According to r2SCAN meta-GGA, a (210)-oriented cubic ThCu$_{4}$Cd surface (F$\bar{4}$3m, #216) has a surface energy of 1.60 J m-2.
According to r2SCAN meta-GGA, a (001)-oriented orthorhombic Al$_{4}$SiC$_{4}$ surface (Pnnm, #58) has a surface energy of 2.07 J m-2.